Simulation summary

Task: estimate the r²SCAN result for Al<sub>2</sub>PbS<sub>4</sub> in #97.
Answer: atomic volume 23.3 Å^3/atom

Q: What does r²SCAN give for CuCo<sub>2</sub>Nb in #225 (-1.5% biaxial strain in the (001) plane)?
A: The atomic volume is 12.1 Å^3/atom.

Q: What does vdW-DF-cx give for TaAuZn2 in Fm-3m?
A: The atomic volume is 15.3 Å^3/atom.

Task: estimate the r²SCAN result for Y<sub>2</sub>S<sub>2</sub>Te in #71.
Answer: atomic volume 30.3 Å^3/atom

Task: estimate the r²SCAN+D3(BJ) result for Pt<sub>6</sub>VTa in #65 (+1.6% biaxial strain in the (001) plane).
Answer: atomic volume 15.3 Å^3/atom

Q: What does LDA give for Sc<sub>2</sub>Cu<sub>2</sub>GeSn in #156?
A: The atomic volume is 16.7 Å^3/atom.

Task: estimate the HSE06 result for Pb<sub>6</sub>S<sub>5</sub> in #12.
Answer: atomic volume 27.8 Å^3/atom

Q: What does rVV10 give for Pb<sub>2</sub>CaBrCl<sub>5</sub> in #8?
A: The atomic volume is 29.9 Å^3/atom.